First-principles data

According to r2SCAN, tetragonal Ta2WB2 in P4/mbm, No. 127 has a phonon resistivity ρph perpendicular to c at T = 300 K of 23.30 micro-ohm cm, a c-axis ρe-ph at 300 K of 15.13 micro-ohm cm, an e-ph coupling constant of 0.198 and an electron mean free path at 300 K of 13.75 nm.